Calculated properties

V5SiC2 (I4/mcm) by phonons alone in r2SCAN, at 300 K -> electron mean free path at room temperature 6.6 nm, ρ_ph(300 K) 25.97 μΩ·cm
γ-MoC (P-6m2) by phonons alone in PBEsol, at 300 K -> electron mean free path at room temperature 23.3 nm
Zr5Al2SiN (Cc) by phonons alone in r2SCAN, at 300 K -> electron mean free path at room temperature 1.6 nm, ρ_ph(300 K) 207.35 μΩ·cm
Mg2HfIr2Ag (P4/mmm) by phonons alone in PBEsol, at 300 K -> electron mean free path at room temperature 20.7 nm
Zr2CH2 (P-3m1) by phonons alone in PBEsol, at 300 K -> electron mean free path at room temperature 29.8 nm
Pd2Ag3Zn (P4/mmm) by phonons alone in PBEsol, at 300 K -> electron mean free path at room temperature 48.1 nm
CsTi4Ge4Te4 (Cmmm) by phonons alone in PBEsol, at 300 K -> electron mean free path at room temperature 11.4 nm
V2AlC MAX phase (P6_3/mmc) by phonons alone in PBEsol, at 300 K -> electron mean free path at room temperature 8.1 nm
ScTi2B6 (P6/mmm) by phonons alone in PBEsol, at 300 K -> electron mean free path at room temperature 24.3 nm
Sc12C5S7 (P-31m) by phonons alone in PBEsol, at 300 K -> electron mean free path at room temperature 11.2 nm
Re2OsB6 (P6_3/mmc) by phonons alone in PBEsol, at 300 K -> electron mean free path at room temperature 20.5 nm
Y6Rh5Cu (Cmmm) by phonons alone in r2SCAN, at 300 K -> electron mean free path at room temperature 12.6 nm, ρ_ph(300 K) 14.09 μΩ·cm